NiAgCu2In2 (space group P3m1), Cd substituting for Ag, 1 in 6 by r2SCAN+SOC → electronic DOS in a window of about ±0.4 eV centered on the Fermi energy 0.323 states/eV per atom